Calculated properties

r²SCAN predicts that an In atom (bonded to 6 O; 3.91 Å from the defect) at an O vacancy (charge 0; the missing O was bonded to 1 In, 1 Ga and 1 Zn; nearest metals In at 1.7 Å, Zn at 2.0 Å, Ga at 2.1 Å, Zn at 2.8 Å and Ga at 3.1 Å) in melt-quenched amorphous InGaZnO4 (quench rate 3 K/ps) (remark: such values missed their lab check, which had only other elements; a learned potential made the glass; it may ionize in a larger cell) has a C_Q (e²qQ/h) of ¹¹⁵In of 177 MHz and an asymmetry η_Q of the quadrupole coupling tensor of 0.70.